{"compound": "Pb6HgZnSe8", "space_group": "P2/m, #10", "method": "DFT (PBE)", "minimum distance from Hg to its nearest neighbors [Å]": 2.535, "maximum first-shell bond length around mercury [Å]": 2.535}